Calculated properties

At the LDA+SOC level, potassium copper iridium hydride (K2CuIrH6) (P-3m1, trigonal) shows a calculated band-gap energy of 1.58 eV.

According to hybrid DFT (HSE06), GaAl3BAs5 (R3m, rhombohedral) (-2.25% biaxial strain in the (0001) plane) has a calculated band-gap energy of 1.05 eV.

According to HISS, Zr3S2Se4 (P-3m1, trigonal) (-1% biaxial strain in the (0001) plane) has a calculated band-gap energy of 1.09 eV.

According to sX-LDA, ZrAuGa intermetallic (P6_3mc, hexagonal) has a calculated band-gap energy of 0.00 eV.

According to PBEsol+SOC, Na2RuClBr5 (I4mm, tetragonal) has a calculated band-gap energy of 0.00 eV.

At the HISS level, Mo5CuAl2 intermetallic (P-4m2, tetragonal) shows a calculated band-gap energy of 0.00 eV.

At the DFT (LDA) level, LiNbO2 (P63/mmc) (+2% biaxial strain in the (10-10) plane) shows a calculated band-gap energy of 1.47 eV.

According to B3LYP, lead aluminum tantalum oxide (Pb2AlTaO6) (Pmm2, orthorhombic) has a calculated band-gap energy of 2.92 eV.